Crystal; Symmetry; Case; Functional; Result
Ga2IrCr; Fm-3m; substitutional rhodium impurity at the iridium site, substituted fraction x = 1/8; DFT-PBEsol; "density of electronic states g(E) within roughly 0.4 eV on either side of the Fermi level 0.637 states/eV per atom; spin polarization near EF -27.14 %; total spin moment ms of the cell 23.39 μB; maximum atom-resolved spin moment 2.802 μB"
Zn3Sr4Si; Pmm2; neutral zinc-site vacancy (site 2 of 3), supercell of 32 atoms; BEEF-vdW; density of electronic states g(E) within roughly 0.4 eV on either side of the Fermi level 0.802 states/eV per atom
Sc6GeAs2Te3; P-1; -; SCAN+rVV10; density of electronic states g(E) within roughly 0.4 eV on either side of the Fermi level 0.374 states/eV per atom
LaMo2Si2C; P4/mmm; -; r2SCAN+SOC; density of electronic states g(E) within roughly 0.4 eV on either side of the Fermi level 0.467 states/eV per atom
GaCoMn2; F-43m; -; r2SCAN+rVV10; "density of electronic states g(E) within roughly 0.4 eV on either side of the Fermi level 0.421 states/eV per atom; spin polarization near EF 5.20 %; maximum atom-resolved spin moment 3.579 μB"
CuRhV6; Pm-3; neutral rhodium-site vacancy, supercell of 32 atoms; BLYP; density of electronic states g(E) within roughly 0.4 eV on either side of the Fermi level 1.240 states/eV per atom
NbAgSeS2; Cmc21; -; DFT (LDA); density of electronic states g(E) within roughly 0.4 eV on either side of the Fermi level 0.142 states/eV per atom
CuAg6; R-3; neutral neon at an interstitial site, supercell of 28 atoms; MGGAC; density of electronic states g(E) within roughly 0.4 eV on either side of the Fermi level 0.253 states/eV per atom
V2WNbS8; P3m1; neutral sulfur-site vacancy (site 6 of 8), supercell of 36 atoms; r2SCAN+D3(BJ); "density of electronic states g(E) within roughly 0.4 eV on either side of the Fermi level 0.309 states/eV per atom; spin polarization near EF -18.51 %; total spin moment ms of the cell 6.753 μB; maximum atom-resolved spin moment 0.976 μB"
CoPd2Sb8; P-1; -; BEEF-vdW; density of electronic states g(E) within roughly 0.4 eV on either side of the Fermi level 0.441 states/eV per atom
Sc2MgSi2; P4/mbm; substitutional niobium impurity at the scandium site, substituted fraction x = 1/12; DFT-r2SCAN; density of electronic states g(E) within roughly 0.4 eV on either side of the Fermi level 0.359 states/eV per atom
Hf6C; P-31m; neutral hafnium-site vacancy, supercell of 28 atoms; OFR2; density of electronic states g(E) within roughly 0.4 eV on either side of the Fermi level 0.859 states/eV per atom
GaFe6Mn; P-6m2; neutral gallium-on-iron antisite defect (site 2 of 2), supercell of 24 atoms; r2SCAN+rVV10; "density of electronic states g(E) within roughly 0.4 eV on either side of the Fermi level 0.645 states/eV per atom; spin polarization near EF -48.66 %; total spin moment ms of the cell 57.38 μB; maximum atom-resolved spin moment 3.830 μB"
LaCaN4; C2; -; TM; density of electronic states g(E) within roughly 0.4 eV on either side of the Fermi level 0.459 states/eV per atom
ZnPdHf2Ge2; Pmc21; -; SOGGA; density of electronic states g(E) within roughly 0.4 eV on either side of the Fermi level 0.503 states/eV per atom
Zr5Ge3; Fmmm; substitutional antimony impurity at the germanium site (9-fold site), substituted fraction x = 1/12; DFT-PBEsol; density of electronic states g(E) within roughly 0.4 eV on either side of the Fermi level 0.872 states/eV per atom